hydroxylated (-111) face of monoclinic-phase HfO2 bearing 2.3 terminal and 2.3 bridging OH groups per square nanometer, N atom (in C8H21HfN2O; bonded to 2 C and Hf, and to Hf of the surface) of the adsorbed product of the step O-Hf(NEt2)3* + H2O → O-Hf(NEt2)2(OH)* + HNEt2 (earlier: Hf(NEt2)4 binds at O-H and loses NEt2 as HNEt2), coverage 0.76 per nm² by HSE06 ΔSCF on r2SCAN+rVV10 geometries (remark: its lab check passed, but had no case like this; the product may have lower forms) => N 1s core-electron binding energy (CEBE) from the adsorbate-free substrate's vacuum level on a scale anchored to one measured line 403.13 eV
alpha-quartz SiO2, H–vacancy complex (H_i–V_O), charge +1, atom: Si with 4 O at 1.58 to 1.82 Å, part of the defect by r2SCAN ΔSCF (remark: such values missed their lab check; the frozen core may make Si's shifts 10 to 20% too large) => Si 2p binding energy shift with respect to the pristine bulk 1.76 eV, initial-state term of ΔEB(Si 2p) (defective minus perfect crystal) 1.85 eV, final-state term of the Si 2p CLS (referenced to the defect-free bulk) -0.09 eV
CaPtIn (space group Pnma), r2SCAN structure, axes b < a < c by PBEsol + Boltzmann transport with a constant mean free path (remark: the same calculation in r2SCAN missed its lab check; so anisotropic that a polycrystal's value can lie far from the mean) => nH(295 K) from the magnitude of the mean Hall coefficient 6.69 ×10²² cm⁻³, μH/λ at 295 K (mean free path λ in nm) 0.562 cm²/(V s)
bilayer of α-In2Se3 (fourfold side down) midway between AbBcA BcCaB and AbBcA CaAbC stacking, sites lettered from the bottom, anions in capitals by rev-vdW-DF2 (remark: not checked against measurements; rough, as the gap is nearly or fully closed; a layer's own planes slip at some shifts, so it may keep its form only by symmetry) => out-of-plane potential difference (top minus bottom, in vacuum) -1881.0 mV
h-BN, N-site P (PN), in the growth that favours it most, with chemical potentials relative to the elements of 0 eV for P and -1.82 eV for N by r2SCAN+rVV10 with HSE06 band edges + a polaron self-interaction correction (remark: not converged with the cell's size; not checked against measurements) => formation energy (charge +1, Fermi level at VBM) 2.94 eV
a-TiSi2O6, reaction Ti-O + H2O → Ti-OH + H-O of one molecule with one Ti-O bond, at one 1.81 Å bond picked as typical, with the attacked Ti bonded to 4 O, and the leaving O to 1 Si and 1 Ti at an angle of 155° to the bond by rev-vdW-DF2 on r2SCAN+rVV10 geometries (remark: the same calculation in r2SCAN+rVV10 missed its lab check on reaction energies; a learned potential made the glass; the search is unsure in glasses with a metal; the attacked bond doesn't fully break) => reaction energy ΔE referenced to the isolated molecule and the bare glass, negative if favorable 0.20 eV
SiMe2(NMe2)2 adsorbed on bare α-Al2O3(0001), coverage 0.73 per nm², reacted: split into SiC4H12N (on Al and O) and C2H6N (on Al), 1 Si-N bond opened by ωB97M-V//r2SCAN+rVV10 (remark: not checked against measurements; other products may be lower) => energy change on reactive adsorption of the gas-phase molecule (negative if exothermic) -2.74 eV
reaction Sc(N(CH3)2)* → Sc(CH3NCH2)* + H* on Al/Sc-terminated Al3Sc(111) by harmonic transition-state theory on rev-vdW-DF2 (remark: this method missed its lab check on barriers) => lg(k_fwd/s⁻¹) at 200 °C 4.7, lg(k_fwd/s⁻¹) at 300 °C 6.2, lg(k_fwd/s⁻¹) at 400 °C 7.2, log10 of the reverse reaction rate per site in s⁻¹ at unit coverages and 300 °C 5.1
gaseous RuBr4, name: ruthenium tetrabromide by B2GP-PLYP-D3(BJ)//ωB97X-D3(BJ) (remark: not checked against measurements; spin-contaminated) => vertical EA 2.66 eV
F at the Cu(111)/β-Si3N4(0001) coincidence interface, one solute atom per 0.50 nm², matched at 9:1 surface cells, rotated by 0°, Si3N4 strained by -0.3% and -0.3% by r2SCAN (remark: this method missed its lab check; an idealized interface, with no sites tried inside the Si3N4; the conductor would break within itself first; the fracture surfaces are metastable; includes a transfer of charge that parted faces wouldn't have) => free-surface minus interface segregation energy per solute atom (Rice-Wang, negative = embrittling), with the solute on the Si3N4 fracture surface -1.04 eV, areal change in work of separation caused by the solute (negative if embrittling), solute on the Si3N4 fracture surface -0.33 J/m2
gaseous SiMe(SiH3), name: methyl(silyl)silicon by B2GP-PLYP-D3(BJ)//ωB97X-D3(BJ) (remark: not checked against measurements) => ionisation energy (vertical) 8.10 eV, adiabatic ionization energy 7.55 eV, vertical EA 1.06 eV, adiabatic electron affinity 1.26 eV, vertical detachment energy of the anion 1.37 eV
gaseous GaF2(OH)⁻, doublet, anion of: difluoro(hydroxo)gallium by ωB97X-D3(BJ) => ZPE 0.441 eV, lowest harmonic vibrational frequency 144 cm⁻¹, highest harmonic frequency 3871 cm⁻¹
Zn-Si co-doped wurtzite GaN with 25% Zn and 25% Si on the cation sites, stress-free, one quasi-random Ga24Zn12Si12N48 cell, lowest unconstrained path found for polarization reversal in 48 formula units by r2SCAN+rVV10 (remark: not checked against measurements) => energy barrier for polarization reversal 111.8 meV per formula unit
gaseous MoF2, name: molybdenum difluoride by B2GP-PLYP-D3(BJ)//ωB97X-D3(BJ) (remark: not checked against measurements; spin-contaminated) => vertical EA 0.93 eV
beta-Si3N4, P–C complex (PSi–CSi), charge -3 by r2SCAN (remark: such values missed their lab check) => initial-state N 1s core-level binding energy shift relative to the pristine crystal for an atom 3.6 Å from the defect center -1.35 eV, initial-state Si 2p core-level binding energy shift relative to the pristine crystal for an atom 3.8 Å from the defect center -2.26 eV, initial-state Si 2p core-level binding energy shift relative to the pristine crystal for an atom 3.9 Å from the defect center -2.19 eV, initial-state N 1s core-level binding energy shift relative to the pristine crystal for an atom 4.0 Å from the defect center -3.51 eV, initial-state Si 2p core-level binding energy shift relative to the pristine crystal for an atom 4.8 Å from the defect center -2.00 eV, initial-state Si 2p core-level binding energy shift relative to the pristine crystal for an atom 5.0 Å from the defect center -2.07 eV
O2 on Se's site in free-standing monolayer 1T-SnSe2 by r2SCAN+rVV10+SOC (remark: the same atoms are lower as another defect; such values missed their lab check) => charge-state transition level (2+/0) referenced to the VBM -0.13 eV, charge-state transition level (2+/0) under the CBM 1.21 eV, position of the +2/0 defect transition level relative to E_vac -6.43 eV
bare W(110), reaction MoO2Cl2 → MoOCl2* + O* at a full inhibitor layer of pyridine (bound by pyridine → C5H4N* + ½ H2; 4.7 per nm²), 1.48 nm² cell by r2SCAN+rVV10 (remark: not checked against measurements; the inhibitors move aside, over an unknown barrier) => reaction energy from the separated reactants to the adsorbed products -2.20 eV
diamond cubic Si (space group Fd-3m), B on Si's site next to Zn on Si's site, in its lowest form at each charge by DD-r2SCAN => relaxation volume for q = -1, EF at the VBM -8.3 Å³, relaxation volume ΔV_rel of the -1 charge state, Fermi energy at the conduction band edge -5.5 Å³, dE_f/dε_∥ ((001) biaxial strain, tension positive, charge state -1, EF = E_VBM) 65 meV/%, rate of change of the formation energy with uniaxial-stress tensile strain along [110], q = -1, Fermi energy at the valence band edge, lowest value over orientations 12 meV/%, formation energy change per unit tensile strain under [110] uniaxial stress, highest value over orientations, q = -1, EF at the valence band maximum 49 meV/%
amorphous InGaZnO4, In atom (bonded to 5 O; 1.82 Å from the defect) at an O vacancy (charge 0; the missing O was bonded to 3 In; nearest metals In at 1.7 Å, In at 1.8 Å, In at 2.1 Å, Zn at 3.1 Å and In at 3.2 Å) by r2SCAN (remark: such values missed their lab check, which had only other elements; a learned potential made the glass) => ¹¹⁵In NQCC (C_Q) -136 MHz, asymmetry ηQ of the quadrupole coupling tensor 0.78
amorphous In-Ga-Zn oxide (In:Ga:Zn = 1:3:2), O atom (bonded to 1 In, 1 Ga and 1 Zn at 1.85 to 2.05 Å), defect-free, quenched sample 4 by LAK on r2SCAN geometries (remark: such values missed their lab check; a learned potential made the glass) => electric quadrupole coupling constant C_Q of the O-17 nucleus 5.37 MHz
gas-phase electron-impact dissociative ionization e + AlCl3(C2H4) → AlCl2(C2H4)⁺ + Cl + 2e by ωB97M-V//ωB97X-D3(BJ) (remark: not checked against measurements) => Eth (thermochemical, 0 K) 11.58 eV
BaF2(111), reaction Ba* + 2 F* + Hacac(g) → Ba vacancy + BaF(acac)(g) + HF(g) at a top Ba atom (originally bonded to 7 F), 1.48 nm² cell by ωB97M-V//r2SCAN+rVV10 (remark: r2SCAN+rVV10 missed its lab check on which materials etch) => ΔE_rxn per atom removed (overall reaction) 5.82 eV
bare Cu(111), band of the bend of CH bonded to two C (the 3rd highest in wavenumber of 8 such; 2 modes per cell) at the reacting site after the step aniline → NHPh* + H* (aniline dissociates at a bond to H), 0.9 nm² cell by r2SCAN+rVV10 (remark: not checked against measurements; the product may have lower forms) => out-of-plane IR intensity per cell 0.2 km/mol
isolated neutral Xe–Lu atom pair, lowest electronic state found, spin-unrestricted by scalar-relativistic LDA (remark: unlike r2SCAN's) => net unpaired electron count at an internuclear distance of 0.4 Å 3, net unpaired electron count at an internuclear distance of 1.5 Å 1
Σ13 (510)[001] symmetric tilt grain boundary in θ-CuAl2 by LAK + Landauer transport (remark: the same calculation in r2SCAN missed its lab check on pure metals' clean boundaries; may include another fault beside the boundary; a lower structure may exist) => specific resistance 0.771 fΩ m², mean reflection coefficient for electrons 41.4 %, area-normalised Landauer conductance, G/A 0.5375 ×10¹⁵ S/m²
anatase TiO2 with 2 B for Ti and 1 O vacancy in 8 formula units, lowest arrangement found, stress-free, space group P1, the ideal anatase cell's axes a ≤ b, single domain at 0 K and fixed strain by LDA (remark: the same calculation in r2SCAN+rVV10 missed its lab check; the anatase cell is probably only metastable) => large-signal permittivity along a over ±1 MV/cm 33.2, P_ind at 1 MV/cm along the less polarizable of +a and −a 2.82 μC/cm2, stored energy density ∫E dP from 0 to 1 MV/cm along a, in the stiffer sense 1.40 J/cm³, field-induced polarization along a at 1 MV/cm (softer sense) 2.88 μC/cm2, energy-storage density W at E = 1 MV/cm (E ∥ a, softer sense) 1.43 J/cm³
atomic O adsorbed on hydroxylated β-Ga2O3(010), with 5.8 terminal OH and 5.8 bridging OH per nm², coverage 0.73 per nm², reacted: O2H (with OH from the surface, on Ga) by HSE06-D3//r2SCAN+rVV10 (remark: not checked against measurements; other products may be lower) => energy change on reactive adsorption of the gas-phase molecule (negative if exothermic) -1.74 eV
ZrO2/SiO2/Si(001), Zr atom (bonded to 5 O at 1.96 to 2.19 Å; 0.7 Å into the amorphous SiO2 from the SiO2/ZrO2 interface nearest the channel's upper face) in a stack by HSE06 (remark: one small model of the interface) => IAO partial charge on Zr in the ground state 1.73 e
gas-phase ion-pair formation e⁻ + Rh(EtCp)2 → Rh(EtCp)⁺ + EtCp⁻ + e⁻ by B2GP-PLYP-D3(BJ)//ωB97X-D3(BJ) (remark: not checked against measurements) => Eth (thermochemical, 0 K) 8.66 eV
Hf0.5Zr0.5O2:Mg (Pca2₁, 3.12% cation-site substitution, 1.56% of O sites vacant for charge balance), stress-free, one quasi-random Zr16Hf15MgO63 cell, uniform polarization reversal with the polar and spacer layers swapping roles by r2SCAN+rVV10 => average relative displacement of anions and cations on polarization reversal 0.548 Å, effective charge per anion over the polarisation reversal path -1.96 e
w-Al0.67Sc0.33N:Ga with Ga at 50% of cation sites, stress-free, one quasi-random Ga24Sc16Al8N48 cell, lowest unconstrained path found for polarization reversal in 48 formula units by LDA (remark: not checked against measurements) => energy barrier for polarization reversal 78.6 meV per formula unit
gaseous TeOF⁻, singlet, anion of: fluorooxotellurium by ωB97X-D3(BJ) => ω_1 (harmonic, 3 modes in ascending order) 215 cm⁻¹, ω_2 (harmonic, 3 modes in ascending order) 491 cm⁻¹, ω_3 (harmonic, 3 modes in ascending order) 799 cm⁻¹